Q: What does r2SCAN on HSE06 geometries give for Cd on Ga's site next to F on N's site in wurtzite GaN [P63mc] (charge 0, spin 1/2, about C1 symmetry, nucleus: N with 3 Ga at 1.89 to 1.91 Å and 1 Cd at 2.16 Å, 3.82 Å from the atom with the most spin) (remark: this charge is never the stable one)?
A: The C$_{Q}$(¹⁴N) is -0.83 MHz and the spin density integrated over the atom's Voronoi cell is 0.036 electrons.

Task: estimate the r2SCAN on HSE06 geometries result for Cr on B's site in BN [F-43m] (charge 0, spin 3/2, about C2v symmetry, nucleus: N with 3 B at 1.49 to 1.53 Å and 1 Cr at 1.81 Å, 1.81 Å from the atom with the most spin, mean of 2 alike).
Answer: C$_{Q}$(¹⁴N) -2.47 MHz and spin density integrated over the atom's Voronoi cell 0.062 electrons

Task: estimate the r2SCAN on HSE06 geometries result for Na on Al's site in wurtzite AlN [P63mc] (charge 0, spin 1, about Cs symmetry, nucleus: N with 4 Al at 1.87 to 1.90 Å, 2.85 Å from the atom with the most spin, mean of 2 alike).
Answer: C$_{Q}$(¹⁴N) -0.09 MHz and spin density integrated over the atom's Voronoi cell 0.055 electrons

Q: What does r2SCAN on HSE06 geometries give for a substitutional Ir impurity at the Si site in β-Si$_{3}$N$_{4}$ (charge 0, spin 1/2, about Cs symmetry, nucleus: N with 3 Si at 1.72 Å, 4.41 Å from the atom with the most spin)?
A: The C$_{Q}$(¹⁴N) is -2.15 MHz and the spin density integrated over the atom's Voronoi cell is 0.017 electrons.

Task: estimate the r2SCAN on HSE06 geometries result for a substitutional La impurity at the Zr site neighboring a substitutional N impurity at the O site in monoclinic ZrO$_{2}$ [P2$_{1}$/c, No. 14] (charge -1, spin 1/2, on the O site with 4 Zr at a mean 2.21 Å, about C1 symmetry, nucleus: N with 3 Zr at 2.19 to 2.28 Å and 1 La at 2.44 Å, part of the defect and with the most spin) (remark: this charge is never the stable one).
Answer: C$_{Q}$(¹⁴N) 5.54 MHz and spin density integrated over the atom's Voronoi cell 0.793 electrons

Q: What does HSE06 hybrid DFT give for Al on Si's site next to N on O's site in Si2N2O [Cmc21] (charge 0, spin 1, about C1 symmetry, nucleus: N with 2 Si at 1.69 Å and 1 Al at 1.79 Å, 2.89 Å from the atom with the most spin, mean of 2 alike) (remark: the sign means little, as η is near 1)?
A: The C$_{Q}$(¹⁴N) is -1.31 MHz and the η$_{Q}$ is 0.97.